DFT results

r2SCAN run on ScCu4Ga in #216 (remark: without LO-TO splitting) finished: highest phonon wavenumber at q = 0 (without LO–TO splitting) = 342 cm⁻¹
PBEsol run on LiO8 in #8, at a pressure of 3 GPa (remark: without LO-TO splitting) finished: highest phonon wavenumber at q = 0 (without LO–TO splitting) = 1518 cm⁻¹
r2SCAN run on Ta8NiSi3 in #89 (remark: without LO-TO splitting) finished: highest phonon wavenumber at q = 0 (without LO–TO splitting) = 447 cm⁻¹
PBEsol run on K2VBr3F in #71, lattice parameters set to K2VCl3F values (remark: without LO-TO splitting) finished: highest phonon wavenumber at q = 0 (without LO–TO splitting) = 404 cm⁻¹
PBEsol run on ordered CdS0.2Se0.8 in #160 (remark: without LO-TO splitting) finished: highest phonon wavenumber at q = 0 (without LO–TO splitting) = 273 cm⁻¹
PBEsol run on WAlO4 in #65, ε_biax = -2% in the (001) plane (remark: without LO-TO splitting) finished: highest phonon wavenumber at q = 0 (without LO–TO splitting) = 915 cm⁻¹
HSE06 run on LaYAuZn in #99 (remark: without LO-TO splitting) finished: highest phonon wavenumber at q = 0 (without LO–TO splitting) = 141 cm⁻¹
PBEsol run on ordered Cd0.5Mg0.5Te in #25 (remark: without LO-TO splitting) finished: highest phonon wavenumber at q = 0 (without LO–TO splitting) = 277 cm⁻¹
PET-OMAD-S (machine-learned potential) run on Ir2GaAl in P4/mmm (remark: without LO-TO splitting) finished: highest phonon wavenumber at q = 0 (without LO–TO splitting) = 361 cm⁻¹
PBEsol run on Ga3Al2AsSb4 in Imm2, +0.75% uniaxial strain along [010] (remark: without LO-TO splitting) finished: highest phonon wavenumber at q = 0 (without LO–TO splitting) = 337 cm⁻¹
PBEsol run on Sc2HfIr2 in #164, +2.25% strain along the [11-20] axis, no transverse cell relaxation (remark: without LO-TO splitting) finished: highest phonon wavenumber at q = 0 (without LO–TO splitting) = 249 cm⁻¹
PET-OMat-S (machine-learned potential) run on Ag2AuSn2 in #156 (remark: without LO-TO splitting) finished: highest phonon wavenumber at q = 0 (without LO–TO splitting) = 143 cm⁻¹